Simulation summary

According to G0W0 from r2SCAN + r2SCAN relaxation energies, a Br atom occupying a F lattice site in orthorhombic YF₃ (Pnma, No. 62) (on the 4c site with 3 Y + 8 F neighbours at a mean 2.63 Å) (remark: the host's gap may be too narrow; not converged with the cell's size; not checked against measurements) has a (2+/+) defect level above the top of the valence band of 3.12 eV and a (+/0) defect level above the top of the valence band of 3.58 eV.
At the HSE06 level, Rh on Ge's site in rutile GeO2 (P42/mnm) (in its lowest form at each charge) (remark: not checked against measurements) shows a (+/0) defect level above the top of the valence band of 0.69 eV, a pressure coefficient of the energy separation from the VBM up to the (+1/0) level of -2 meV/GPa and a pressure dependence of the (+1/0) level depth below EC, d(EC − ET)/dP of 54 meV/GPa.
At the HSE06 level, a Pd atom occupying a Sr lattice site in cubic SrTiO₃ (Pm-3m, No. 221) (remark: less sure for a partly filled d or f shell; a charge may not be stable; the host's gap is unsure) shows a (2+/+) defect level above the top of the valence band of 0.94 eV, a (2+/+) defect level below the bottom of the conduction band of 2.39 eV, a (+/0) defect level above the top of the valence band of 1.11 eV and a donor ionization energy (+/0) of 2.22 eV.
According to r2SCAN, Sn interstitial in a-La₂O₃ (mean over cells' lowest sites) (remark: not checked against measurements; a learned potential made the glass) has a (4+/2+) defect level above the top of the valence band of 1.35 eV and a (2+/0) defect level above the top of the valence band of 2.92 eV.
At the r2SCAN with HSE06 band edges level, an Au interstitial defect in paratellurite (TeO₂) (remark: a lower state may be missing; spin-orbit coupling matters here, and is left out; less sure for a partly filled d or f shell; the carriers may be the host's own; a charge may not be stable; the host's gap may be too narrow) shows a (2+/+) defect level above the top of the valence band of 1.15 eV and a (2+/+) defect level below the bottom of the conduction band of 3.02 eV.
According to DD-r2SCAN, a Fe atom occupying a Hf lattice site in HfZrO₄ (Pc, No. 7) (net spin 4 μB at charge +2 and 5 μB at charge +1, in a metastable form at charge +1) (remark: the same atoms are lower as another defect; the host itself traps this carrier about as well) has a (2+/+) defect level above the top of the valence band of 0.67 eV and a (2+/+) defect level below the bottom of the conduction band of 5.66 eV.
According to r2SCAN, a F atom occupying an O lattice site next to an In atom occupying a Hf lattice site in monoclinic HfO₂ (in its lowest form at each charge) (remark: its two charges lie on unlike sites or axes; not checked against measurements) has a (0/2−) defect level above the top of the valence band of 4.47 eV, a pressure coefficient of the energy separation from the VBM up to the (0/-2) level of 20 meV/GPa and a pressure dependence of the (0/-2) level depth below EC, d(EC − ET)/dP of -14 meV/GPa.
According to DD-RSH-CAM, a Pd atom occupying a Si lattice site in HfSiO₄ (I4₁/amd, No. 141) (remark: less sure for a partly filled d or f shell) has a (+/0) defect level above the top of the valence band of 1.87 eV, a donor ionization energy (+/0) of 7.02 eV, an acceptor ionization energy (0/−) of 2.99 eV, a (0/−) defect level below the bottom of the conduction band of 5.90 eV, a (−/2−) defect level above the top of the valence band of 4.54 eV and a (−/2−) defect level below the bottom of the conduction band of 4.36 eV.
According to r2SCAN, a C atom occupying a Si lattice site next to a vacant Ge site in zinc-blende SiGe (F-43m, No. 216) (an ordered alloy, net spin 1 μB at charge -1 and 0 μB at charge -2) (remark: the same atoms are lower as another defect; this method missed its lab check) has a (−/2−) defect level above the top of the valence band of 0.67 eV and a (−/2−) defect level below the bottom of the conduction band of 0.10 eV.
At the G0W0 from r2SCAN + r2SCAN relaxation energies level, an Ag atom occupying a Ta lattice site in orthorhombic Ta₃N₅ (on the 8f site with 6 N neighbours at a mean 2.09 Å) (remark: less sure for a partly filled d or f shell; not converged with the cell's size; not checked against measurements) shows a (4+/2+) defect level above the top of the valence band of 0.07 eV and a (2+/2−) defect level above the top of the valence band of 1.20 eV.
According to HISS, Fe on Ga's site in CuAu-I ordered InGaAs2 (P-4m2) (net spin 5 μB at charge 0 and 4 μB at charge -1) (remark: this method missed its lab check) has an acceptor ionization energy (0/−) of 0.00 eV and a (0/−) defect level below the bottom of the conduction band of 0.95 eV.
At the r2SCAN+rVV10+SOC level, H interstitial impurity inside a free-standing octahedral (1T) HfSe₂ monolayer (remark: a shallow level, mostly set by the cell's size; depends on the cell's size; the same atoms are lower as another defect; such values missed their lab check) shows an acceptor ionization energy (0/−) of 0.16 eV, a (0/−) defect level below the bottom of the conduction band of 0.62 eV and a defect level ε(0/-1) with respect to the vacuum level of -5.55 eV.
At the G0W0 from r2SCAN + r2SCAN+rVV10 relaxation energies level, a B atom occupying a Mo lattice site in molybdite (MoO₃) (remark: the host's gap is unsure; the carriers probably lie mostly on the host's atoms; not converged with the cell's size; not checked against measurements) shows an acceptor ionization energy (0/−) of 2.44 eV.
According to r2SCAN, a H interstitial defect next to a native O interstitial in monoclinic Ga₂O₃ (net spin 1 μB at charge 0 and 0 μB at charge -1, in a metastable form at charge 0) (remark: one charge is never the lowest (negative U); this method missed its lab check) has an acceptor ionization energy (0/−) of 0.99 eV and a (0/−) defect level below the bottom of the conduction band of 2.03 eV.
At the DD-PBE0 on r2SCAN geometries level, an additional nickel atom in an amorphous SiBCN matrix containing 8% hydrogen (mean over cells' lowest sites) (remark: not checked against measurements; the glass is a bond-switching model; the guest binds to a flaw of the glass in some cells) shows an acceptor ionization energy (0/−) of 2.95 eV.
According to HSE06, an Ag interstitial defect in ZnTe (remark: a lower state may be missing; the guest may have taken a host atom's site; spin-orbit coupling matters here, and is left out; less sure for a partly filled d or f shell; this method missed its lab check) has a (+/−) defect level above the top of the valence band of 2.01 eV and a (+/−) defect level below the bottom of the conduction band of 0.31 eV.
According to HSE06, K on Si's site in ZrSiO4 (I41/amd) (remark: a charge may not be stable; the host's gap may be too narrow) has a (+/0) defect level above the top of the valence band of 2.22 eV, a donor ionization energy (+/0) of 4.24 eV, an acceptor ionization energy (0/−) of 2.28 eV and a (0/−) defect level below the bottom of the conduction band of 4.18 eV.
According to r2SCAN with HSE06 band edges, a P interstitial defect in Ga₇AlAs₈ (F-43m, No. 216) (an ordered alloy) (remark: a lower state may be missing; spin-orbit coupling matters here, and is left out; a charge may not be stable) has a (+/0) defect level above the top of the valence band of 0.72 eV, a donor ionization energy (+/0) of 0.77 eV, an acceptor ionization energy (0/−) of 0.85 eV and a (0/−) defect level below the bottom of the conduction band of 0.63 eV.
According to r2SCAN, one excess Mg atom in amorphous carbon hydrogenated to 36 at.% H (mean over cells' lowest sites) (remark: not checked against measurements; the glass is a bond-switching model; charge or spin leaves the guest in some cells; inside a band) has a (2+/+) defect level above the top of the valence band of -0.44 eV.
At the DD-r2SCAN level, Mg on Si's site next to P on C's site in 4H-SiC (P63mc) (on the quasi-cubic site of C and the quasi-cubic site of Si, net spin 2 μB at charge +1 and 1 μB at charge 0) (remark: the spin is unsure) shows a (+/0) defect level above the top of the valence band of 0.60 eV and a donor ionization energy (+/0) of 2.90 eV.
According to HISS, a Tc atom occupying an In lattice site in InP (net spin 1 μB at charge +1 and 0 μB at charge 0) (remark: this method missed its lab check) has a (+/0) defect level above the top of the valence band of 0.48 eV and a donor ionization energy (+/0) of 1.25 eV.
At the dielectric-dependent range-separated hybrid r2SCAN level, an W atom at an interstitial site inside a suspended 2H-MoS₂ monolayer (remark: the same atoms are lower as another defect; a charge is only barely stable; such values missed their lab check) shows an acceptor ionization energy (0/−) of 2.61 eV, a (0/−) defect level below the bottom of the conduction band of 0.14 eV and a defect level ε(0/-1) with respect to the vacuum level of -4.04 eV.
According to r2SCAN+rVV10 on r2SCAN geometries, Ni interstitial in a-GeO₂ (mean over cells' lowest sites) (remark: not checked against measurements; a learned potential made the glass; charge or spin leaves the guest in some cells; inside a band) has an acceptor ionization energy (0/−) of 4.20 eV.
At the r2SCAN level, a H interstitial defect in h-BN (net spin 0 μB at charge +1 and 1 μB at charge 0) (remark: one charge is never the lowest (negative U); this method missed its lab check) shows a (+/0) defect level above the top of the valence band of 2.90 eV and a donor ionization energy (+/0) of 1.89 eV.
According to DD-r2SCAN, a native Se interstitial in ZnSe (net spin 1 μB at charge +1 and 0 μB at charge 0) has a (+/0) defect level above the top of the valence band of 0.54 eV and a donor ionization energy (+/0) of 2.27 eV.
According to r2SCAN with HSE06 band edges, a Be atom occupying a Ti lattice site in rhombohedral BaTiO₃ (remark: the host's gap is unsure; the carriers probably lie mostly on the host's atoms) has a (2+/+) defect level above the top of the valence band of 0.93 eV and a (2+/+) defect level below the bottom of the conduction band of 3.03 eV.
At the r2SCAN with HSE06 band edges level, a Li atom occupying a B lattice site in zinc-blende BAs shows an acceptor ionization energy (0/−) of 0.47 eV, a (0/−) defect level below the bottom of the conduction band of 1.36 eV, a (−/2−) defect level above the top of the valence band of 1.01 eV and a (−/2−) defect level below the bottom of the conduction band of 0.82 eV.
At the DD-r2SCAN level, N on O's site in alpha-Al2O3 (R-3c) (net spin 0 μB at charge +1 and 1 μB at charge 0) (remark: the spin is unsure) shows a (+/0) defect level above the top of the valence band of 2.03 eV and a donor ionization energy (+/0) of 8.12 eV.
At the r2SCAN+rVV10 with HSE06 band edges level, a Mo interstitial defect in cristobalite-like GeSe₂ (I-42d, No. 122) (remark: a lower state may be missing; less sure for a partly filled d or f shell) shows a (2+/+) defect level above the top of the valence band of 1.02 eV, a (2+/+) defect level below the bottom of the conduction band of 1.35 eV, a (+/0) defect level above the top of the valence band of 1.34 eV, a donor ionization energy (+/0) of 1.04 eV, a (0/2−) defect level above the top of the valence band of 1.73 eV and a (0/2−) defect level below the bottom of the conduction band of 0.65 eV.
According to DD-RSH-CAM, C on Zn's site in zinc-blende ZnS (F-43m) (remark: a charge may not be stable) has a (−/2−) defect level above the top of the valence band of 3.87 eV and a (−/2−) defect level below the bottom of the conduction band of 0.22 eV.
At the HSE06 level, Na on C's site in C (Fd-3m) (net spin 2 μB at charge -1 and 1 μB at charge -2) (remark: the spin is unsure) shows a (−/2−) defect level above the top of the valence band of 4.06 eV and a (−/2−) defect level below the bottom of the conduction band of 1.23 eV.
At the DD-r2SCAN level, a Hf atom occupying an In lattice site next to a native O interstitial in cubic In₂O₃ (in its lowest form at each charge) (remark: not checked against measurements) shows a (+/−) defect level above the top of the valence band of 2.48 eV, a pressure coefficient of the energy separation from the VBM up to the (+1/-1) level of 0 meV/GPa and a pressure dependence of the (+1/-1) level depth below EC, d(EC − ET)/dP of 36 meV/GPa.